Simulation summary

Crystal, Symmetry, Case, Functional, Remark, ²⁷Al quadrupolar coupling constant [MHz], ∫(ρ↑ − ρ↓) dV over the atom's Voronoi cell [electrons]
alpha-Al2O3, R-3c, "C on Al's site next to a vacancy of Al, charge +1, spin 3/2, about C1 symmetry, nucleus: Al with 6 O at 1.83 to 1.98 Å, 1.87 Å from the atom with the most spin", r²SCAN on HSE06 geometries, a state with opposed spins is lower; the ground state is unsure, -2.49, -0.007
2H-aluminum nitride, -, "complex of C replacing N and a vacancy on the N sublattice (C_N–V_N), charge +1, spin 1/2, about Cs symmetry, nucleus: Al with 3 N at 1.90 to 1.92 Å and 1 C at 1.99 Å, 5.98 Å from the atom with the most spin", DD-PBE0 on HSE06 geometries, -, 2.07, 0.019